Computed values

Within HSE06 on r2SCAN+rVV10 geometries, planar-constrained hexagonal h-AlN with 16.7% of the cations replaced by In (clamped to the wurtzite phase's (0001) plane at -2% biaxial strain, one quasi-random Al40In8N48 cell) (remark: not checked against measurements) is found to have a ΔEv (Ev minus that of the wurtzite film, anion-referenced) of 0.71 eV and a lowest unoccupied level with respect to that of the wurtzite film, using the anions for alignment of 0.28 eV.
Within harmonic transition-state theory on rev-vdW-DF2, HCOOH* → CHOH* + O* on Ru(0001) precovered with 9.8 CO/nm² (1.02 nm² cell) (remark: this method missed its lab check on clean surfaces' barriers; any barrier to entering the layer is left out) is found to have a common logarithm of the reaction probability per surface collision from the gas phase at 300 °C, layer blocking not included of -7.6.
a free-standing (001) film of 7 cation layers cut from polar orthorhombic (Pca21) Hf0.5Zr0.5O2 (polar axis c, Hf and Zr in alternate planes, bare, faces named by its polarization as cut) was studied in r2SCAN+rVV10 (remark: not checked against measurements; the film left that phase as it relaxed, and what it became depends on the search), where its average bond length d_avg in cation layer 7 counted from the face on the positive side of the polarization equals 2.060 Å.
Within r2SCAN-D4//ωB97X-D3(BJ), the gas-phase dissociative ionization e⁻ + ScCl2(OiPr) → ScCl2 + OiPr⁺ (rearranged) + 2 e⁻ (remark: not checked against measurements) is found to have a 0 K thermochemical threshold energy of 10.76 eV.
the gas-phase reaction ScCp3 + HF → ScCp2F + CpH was studied in r2SCAN-D4//PBE0-D3(BJ) (remark: not checked against measurements), where its ΔH_298K for the reaction equals -103.9 kJ mol⁻¹.
Within r2SCAN, a Zn atom (neighbours O at 1.93, 2.01 and 2.02 Å; H at 1.68 and 1.99 Å; nearest metal Zn at 2.65 Å; 1.68 Å from the defect) at an O vacancy holding two H (charge +1; as two H on metals; the missing O was bonded to 1 In and 3 Zn; nearest metals Zn at 1.8 Å, Zn at 1.9 Å, Zn at 2.1 Å, In at 2.6 Å and Ga at 3.2 Å) in amorphous oxide with a metal composition of In:Ga:Zn = 1:1:4 (remark: a learned potential made the glass; this form is never the stable one in HSE06) is found to have an integrated s spin density within the atom's PAW sphere of 0.000 electrons, an α minus β p-electron population in the atom's PAW sphere of 0.010 electrons and a d contribution to the atomic spin moment inside the PAW sphere of 0.046 electrons.
Within transition-state theory on rev-vdW-DF2//r2SCAN+rVV10, the reaction O-H* + GaEt3 → O-GaEt2* + C2H6 (first ligand exchange) on hydroxylated wz-ZnO(0001) with 5.6 bridging OH per nm² (1.08 nm² cell) (remark: r2SCAN+rVV10 missed its lab check on barriers; the polar slab has an unscreened field) is found to have a log₁₀ of the first-order rate constant for crossing the barrier from an intermediate, in s⁻¹, at 100 °C of 1.3, a log₁₀ of the first-order rate constant for crossing the barrier from an intermediate, in s⁻¹, at 200 °C of 3.7, a log₁₀ of the first-order rate constant for crossing the barrier from an intermediate, in s⁻¹, at 300 °C of 5.3 and a log₁₀ of the first-order rate constant for crossing the barrier from an intermediate, in s⁻¹, at 400 °C of 6.4.
an isolated neutral Na–Ir atom pair (lowest electronic state found, relative to the separate atoms) was studied in scalar-relativistic r2SCAN (remark: not checked against measurements; lacks spin-orbit coupling, which matters here), where its interatomic potential at 0.9 Å equals 154.0 eV, its interatomic potential at 1 Å equals 96.90 eV, its interatomic potential at 1.1 Å equals 60.59 eV, its interatomic potential at 1.2 Å equals 37.85 eV, its interatomic potential at 1.3 Å equals 23.77 eV and its interatomic potential at 1.4 Å equals 15.14 eV.